Calculated properties

Within BEEF-vdW, a Ge atom occupying a Si lattice site (Ge_Si) (site 5 of 5) in 15R-SiC (1 out of 35) (remark: doubtful: it includes the strain energy of another functional's geometry) is found to have an energy of substitution of 1.42 eV.
Within optB86b-vdW, Al3 Cu2 Sc1 (space group P6/mmm) is found to have an electronic DOS in a window of about ±0.4 eV centered on the Fermi energy of 0.311 states/eV per atom.
a (100)-oriented Ge1 S3 Sc4 surface (space group I4/mmm) (t_film = 10.5 Å) was studied in DFT-HSE06, where its calculated band gap E_g equals 0.00 eV.
Cr2 La1 P2 (space group I4/mmm) was studied in HSE03, where its net spin moment equals 1.02 Bohr magnetons per atom.
Within DFT-r2SCAN, a neutral vacant Hg site (Vac_Hg) in Hg1 S3 Sn2 (space group I4/mmm) (periodic cell with 30 atoms) is found to have a mean outward NN displacement Δr around the defect of 0.176 Å and a largest displacement of a host atom of 0.328 Å.
Within SevenNet-l3i5 (machine-learned potential), Si substituting for P (site 5 of 5) in Ga5Al3P5As3 (space group Pm) (1 in 10) is found to have an energy of substitution of 0.78 eV.
Hf2 N2 O3 Zr1 (space group Amm2) was studied in MACE-MPA-0+D3(BJ) (machine-learned potential), where its ΔH_f equals -2.86 eV per atom.
Sn substituting for Al in HfRuCoAl (space group F-43m) (1 in 8) was studied in DFT-PBEsol, where its electronic DOS in a window of about ±0.4 eV centered on the Fermi energy equals 0.375 states/eV per atom.
Within SevenNet-0 (machine-learned potential), NbTa2NiAl8 (space group Fmmm) is found to have a compression modulus of 136 GPa.
Within PET-MAD-S 1.6 (machine-learned potential), Zn5TeS2Se2 (space group P1) is found to have a ΔH_f of -0.85 eV per atom.
Hf2Fe2Ir4CoNi3Ga4 (space group Fmm2) was studied in DFT-PBEsol, where its net spin moment equals 0.36 Bohr magnetons per atom.
Within DFT-HSE06, Bi4 Ir4 S3 Te1 (space group R3) is found to have a mixing energy relative to IrBiTe and IrBiS in the P213 structure of 49.03 meV atom⁻¹.
Within MACE-MPA-0 (machine-learned potential), a neutral H interstitial defect (Hᵢ) in Cd1 O8 Sn7 (space group Pmm2) (32-atom supercell, elemental reference states) (remark: doubtful: it includes the strain energy of another functional's geometry) is found to have a defect formation enthalpy ΔH_f of 0.42 eV.
A neutral vacant Pd site (Vac_Pd) in Mo1 Pd12 (space group Im3̄) (periodic cell with 26 atoms) was studied in vdW-DF-C09, where its electronic DOS in a window of about ±0.4 eV centered on the Fermi energy equals 1.194 states/eV per atom.
A sheet of InSbSe3 was studied in HISS, where its ionization energy equals 5.73 eV.
Within DFT-r2SCAN, Al1 Au3 In1 (space group P2₁/m) is found to have an a of 5.438 Å, a unit-cell edge length b of 4.320 Å, a lattice constant c of 8.085 Å, a density of 12.81 g/cm3, an avg. NN distance r_NN of 2.675 Å and a lattice angle β of the conventional cell of 91.51 degrees.